Task: estimate the optB88-vdW result for CaCu2O3 (Pmmn) (-3% uniaxial strain along [100]) (remark: doubtful: it relaxed to a cell whose proportions differ from the given one's by over 8%).
Answer: volume 12.6 Å³ per atom

Q: What does SCAN0 give for CsBrF6 (R-3m, rhombohedral)?
A: The calculated band gap is 6.21 eV.

Task: estimate the HSE06 result for Ga2InPAs2 (P3m1, trigonal) (-1.5% biaxial strain in the (0001) plane).
Answer: strain normal to the (0001) plane 0.463 %

Task: estimate the r²SCAN result for Pd6InGe (Fmmm, orthorhombic).
Answer: density 11.05 g/cm³, mean distance to the nearest neighbour 2.755 Å, lattice constant a 5.837 Å, lattice constant b 7.513 Å, lattice constant c 11.32 Å and mean distance from the Pd site to its 10 nearest neighbours 2.784 Å

Task: estimate the MACE-MPA-0 (machine-learned potential) result for Mg3IrO6 (R-3, rhombohedral) (-2% biaxial strain in the (0001) plane).
Answer: volume 11.0 Å³ per atom

Task: estimate the r²SCAN result for half-Heusler TiPtGe (F-43m, cubic) (+3.6% shear strain between [001] and [110]) (remark: doubtful).
Answer: mean electron mass 0.59 electron masses

Task: estimate the SevenNet-l3i5 (machine-learned potential) result for K2NaLaF6 (I4/m, tetragonal) (-0.75% biaxial strain in the (001) plane).
Answer: volume 18.5 Å³ per atom

Q: What does SCAN+rVV10 give for MgTiFe4 (F-43m, cubic) (remark: doubtful)?
A: The calculated band gap is 0.00 eV.

Q: What does GGA-PBEsol give for Hf2FeAl (P4/mmm) (spins 120° spiral) (remark: doubtful)?
A: The net moment is 0.00 μB per atom.

Q: What does LDA give for BiSbSe3 (Cc) (remark: doubtful: it includes the strain energy of another functional's geometry)?
A: The energy of formation is -0.21 eV per atom.

Q: What does vdW-DF-cx give for Ru3Ge4 (R-3m, rhombohedral)?
A: The calculated band gap is 0.00 eV.

Q: What does PBEsol+SOC give for U2CoPtSn (Pmc2_1, orthorhombic) (remark: doubtful)?
A: The density of states within about 0.2 eV of the Fermi level is 1.978 states/eV per atom, the largest spin moment on one atom is 1.243 μB and the largest orbital moment on one atom, in size is 1.479 μB.

Q: What does optB88-vdW give for Y2Sb2Te3 (R-3m, rhombohedral)?
A: The density of states within about 0.2 eV of the Fermi level is 1.040 states/eV per atom.

Task: estimate the MS-PBEl result for AlB2-type ZrB2 (P6/mmm, hexagonal) (-1% uniaxial strain along [0001]).
Answer: density of states within about 0.2 eV of the Fermi level 0.107 states/eV per atom, energy relative to the unstrained cell 1.362 meV/atom and uniaxial stress, positive in tension -3.939 GPa

Q: What does BEEF-vdW give for Ta2RhAuCo2Cd2 (P-4m2, tetragonal)?
A: The density of states within about 0.4 eV of the Fermi level is 0.597 states/eV per atom, the spin polarisation near the Fermi level is 1.16 % and the largest spin moment on one atom is 1.126 μB.

Q: What does HSE06 give for NiWSb2 (P6_3/mmc, hexagonal)?
A: The calculated band gap is 0.00 eV.

Task: estimate the PET-MAD-S 1.6 (machine-learned potential) result for GeGa2S4 (C2/m, monoclinic) (remark: without LO-TO splitting).
Answer: top optical phonon 421 cm⁻¹

Task: estimate the r²SCAN result for Zn7S3Se4 (Imm2, orthorhombic) (+0.5% biaxial strain in the (001) plane).
Answer: hole mass (harmonic mean over directions) 0.372 m_e, energy relative to the unstrained cell 0.257 meV/atom and mean in-plane stress, positive in tension 0.435 GPa

Q: What does r²SCAN give for Cd5Zn2Se7 (R3m, rhombohedral)?
A: The volume is 27.1 Å³ per atom.

Task: estimate the r²SCAN result for HfNbMo2N4 (P-3m1).
Answer: volume 10.6 Å³ per atom

Q: What does r2SCAN-L give for bilayer Ruddlesden–Popper La3Co2O7 (remark: doubtful)?
A: The net moment is 0.09 μB per atom.

Q: What does optB88-vdW give for LiTiRhPb (F-43m, cubic)?
A: The shear modulus (Hill average) is 35.73 GPa, the Young's modulus (Hill average) is 96.76 GPa, the elastic constant C11 is 143.9 GPa, the elastic constant C12 is 93.91 GPa and the elastic constant C44 is 45.40 GPa.

Q: What does SevenNet-0 (machine-learned potential) give for Ti2RuCoSb2 (R3m, rhombohedral)?
A: The shear modulus (Hill average) is 28.13 GPa, the Young's modulus (Hill average) is 78.37 GPa, the elastic constant C11 is 160.2 GPa, the elastic constant C12 is 106.7 GPa, the elastic constant C13 is 104.1 GPa and the elastic constant C33 is 149.3 GPa.

Q: What does GGA-PBEsol give for GdCoAl2 (Cmmm, orthorhombic)?
A: The net moment is 1.79 μB per atom.